crystal, symmetry, case, functional, remark, density of states within about 0.4 eV of the Fermi energy [states/eV per atom]
HfPt9Zn2, P4/mmm, "neutral Pt vacancy (site 4 of 4), 24-atom cell", HISS, -, 0.490
PtPdNi2Si2, P4mm, "neutral Ni-on-Pt antisite, 24-atom cell", r2SCAN, -, 0.198
AgCu8In3, Cm, "neutral missing In atom (V_{In}) (next to 3 Ag, 12 Cu and 1 In), 36-atom supercell", r2SCAN+D4, -, 0.345
Ca2PdCuP2, P-6m2, -, PBEsol, doubtful, 0.270